WCo3 (space group Pmmn), (100) surface, 8.1 Å film by r2SCAN meta-GGA → vacuum work function 5.00 eV
Al3 Co1 Ru2 (space group P4/nmm) by GGA-PBEsol → density of states N(E) averaged over approximately E_F ± 0.4 eV 0.682 states/eV per atom
Be2 Sb4 Si1 Sn1 (space group I-4) by HSE06 hybrid DFT → calculated bandgap energy 0.54 eV
Sr2NiGe (space group R3m), (11-20) surface, 6.3 Å film by r2SCAN meta-GGA → density of states N(E) averaged over approximately E_F ± 0.2 eV 0.890 states/eV per atom